DFT results

Formula; Space group; Method; Result
KTe6Th2Tl3; C2/m; r²SCAN+rVV10; "calculated minimum direct band gap 1.16 eV; bandgap calculated with spin–orbit coupling (SOC) 0.98 eV"
As3Be2PSn2; C2; GW (G0W0 from r²SCAN); "calculated minimum direct band gap 1.74 eV; quasiparticle weight at the valence band maximum 0.78; QP renormalization factor Z_CBM 0.79; bandgap calculated with spin–orbit coupling (SOC) 1.45 eV; calculated minimum direct band gap with spin-orbit coupling 1.65 eV"